[r2SCAN+D3(BJ)] hexagonal Ga2S3 (#169), Cd_{Ga} center (site 2 of 2), 1 in 12: total magnetic moment per cell = 1 μ_B, highest spin magnetic moment among all atomic sites = 0.391 μ_B